Simulation summary

Crystal	Symmetry	Theory	Result
Zr₆AlSb₂	P-62m, No. 189	DFT-r2SCAN	principal component of the electric field gradient at the aluminum site -1.88 ×10²¹ V/m²; quadrupole asymmetry parameter for aluminum 0.00; Al quadrupolar coupling constant CQ (absolute value) 6.68 MHz; highest NQR transition frequency for Al 2.00 MHz; principal component of the electric field gradient at the antimony site 3.91 ×10²¹ V/m²; quadrupole asymmetry parameter for antimony 0.00
Sc₄AsP₂Se	P2/m, No. 10	DFT-r2SCAN	E_f -1.76 eV atom⁻¹
HfZrSn₄	Amm2, No. 38	DFT-r2SCAN	principal component of the electric field gradient at the hafnium site -2.56 ×10²¹ V/m²; quadrupole asymmetry parameter for hafnium 0.27; Hf quadrupolar coupling constant CQ (absolute value) 208 MHz; highest NQR transition frequency for Hf 44.3 MHz; principal component of the electric field gradient at the zirconium site -0.39 ×10²¹ V/m²; quadrupole asymmetry parameter for zirconium 0.90
RbSrNpBr6	P-31c	r2SCAN+U	mean Bader charge on rubidium atoms 0.88 e; mean Bader charge on strontium atoms 1.60 e; mean Bader charge on neptunium atoms 2.01 e; mean Bader charge on bromine atoms -0.75 e